Li(NH3)B3H8 (space group Cc) by r2SCAN+rVV10 → VB1–VB2 splitting 0.04 eV
KNa3Au2As2 (space group Pm) by r2SCAN → VB1–VB2 splitting 0.09 eV
Cs₂BiSb₂ (space group Fmmm) by r2SCAN+rVV10 → VB1–VB2 splitting 0.71 eV
Ba₂SnSe₃F₂ (space group Pnma) by r2SCAN+rVV10 → VB1–VB2 splitting 0.00 eV
CsPmTiSe4 (space group P21/m) by r2SCAN+rVV10 → VB1–VB2 splitting 0.01 eV
YScWO₆ (space group P-31c) by r2SCAN → VB1–VB2 splitting 0.00 eV
CaCeN₂ (space group I4₁/amd) by r2SCAN → VB1–VB2 splitting 0.00 eV
Nd(HCO2)3 (space group R3m) by r2SCAN → VB1–VB2 splitting 0.00 eV
K₂PbI₄ (space group Cmmm) by r2SCAN+rVV10 → VB1–VB2 splitting 0.42 eV
ZnTi(SO₄)₃ (space group R3c) by r2SCAN → VB1–VB2 splitting 0.00 eV
C2H6N8O3 (space group P-1) by r2SCAN+rVV10 → VB1–VB2 splitting 0.40 eV
ZnAl10O16 (space group R3m) by r2SCAN → VB1–VB2 splitting 0.00 eV
Sr₅As₃F (space group I4/mcm) by r2SCAN+rVV10 → VB1–VB2 splitting 0.00 eV
Sr₃AsP (space group P2₁/c) by r2SCAN+rVV10 → VB1–VB2 splitting 0.00 eV
Li₃Tl₂Br₅ (space group C2/m) by r2SCAN+rVV10 → VB1–VB2 splitting 0.65 eV
Cs2Pb2TeSe2 (space group C2/m) by r2SCAN+rVV10 → VB1–VB2 splitting 0.50 eV